| Formula | Space group | Method | net spin moment [μ_B/atom] |
|---|---|---|---|
| CsFeO2 | Pna21 | r²SCAN+U | 0.0 |